Simulation summary

Crystal  Space group  Method  Lowest optical phonon frequency at Γ (imaginary shown as negative) [cm^-1]
Ir2Ni4Al2C  P4/mmm  MACE-MPA-0 (machine-learned potential)  17.41